Simulation summary

formula  system  method  remark  result
PH adsorbed on Ru(0001)  -  r2SCAN+rVV10//rev-vdW-DF2  the same calculation in rev-vdW-DF2 missed its lab check  formation energy ΔEf with respect to gaseous PH3 and H2 -2.50 eV
substitutional N at the O site in low-density amorphous InGaZnO4 (ρ = 4.75 g/cm³)  O site, d(O–Ga) = 1.86, 1.89 Å and d(O–In) = 2.23 Å in the pristine structure, EF = E_CBM, chemical potentials from ½N2 and ½O2  HISS  a learned potential made the glass; not checked against measurements, and a related check on crystals missed; a single hole may be bound too weakly; one site in one model  ΔEf (charge 0) 4.79 eV
C adatom on Mo(110) precovered with 10.7 O atoms per nm²  1.12 nm² surface supercell  RPBE//rev-vdW-DF2  the same calculation in rev-vdW-DF2 missed its lab check on clean surfaces; the layer has a lower arrangement that the search missed  formation energy ΔEf with respect to gaseous CH4 and H2 1.47 eV; ΔΔE_ads vs. clean surface (positive = weaker binding) 0.19 eV
CH2C(O)CHC(CH2)O adsorbed on Rh(111) with an N precoverage of 4.0 nm⁻²  1.01 nm² surface supercell  RPBE//rev-vdW-DF2  the same calculation in rev-vdW-DF2 missed its lab check on clean surfaces  E_f [CH4(g)/H2O(g)/H2(g) reference] 7.49 eV; ΔΔE_ads vs. clean surface (positive = weaker binding) 0.37 eV